Calculated properties

triclinic ordered Mg₀.₂₅Zn₀.₇₅GeAs₂ (P1, no. 1) / HISS / electron effective mass 0.10 m0